compound & system & method & remark & proportion of the valence band edge derived from oxygen states & O contribution to the conduction band minimum & Mg contribution to the conduction band minimum & Be contribution to the conduction band minimum \\
\hline
rock-salt-structured MgO with Mg-site Be substitution (5 in 16 f.u.) & stress-free P1 structure, lowest-energy arrangement identified & r2SCAN+rVV10 & not checked against measurements; the rock-salt cell is probably only metastable & 0.97 & 0.51 & 0.32 & 0.17 \\